{"compound": "alpha-quartz SiO2", "space_group": "P3_221, trigonal", "system": "fluorine-arsenic pair (F_O–As_Si), q = 0", "method": "r²SCAN", "average net Bader charge of 2 silicon atoms at a distance of 3.3 Å from the defect centre [e]": 3.22, "Bader partial charge q on one oxygen atom lying 3.5 Å from the defect center [e]": -1.61, "Bader partial charge q on one oxygen atom lying 3.7 Å from the defect center [e]": -1.62, "Bader partial charge q on one oxygen atom lying 3.8 Å from the defect center [e]": -1.61, "Bader partial charge q on one oxygen atom lying 3.9 Å from the defect center [e]": -1.61, "average net Bader charge of 2 oxygen atoms at a distance of 4.0 Å from the defect centre [e]": -1.62}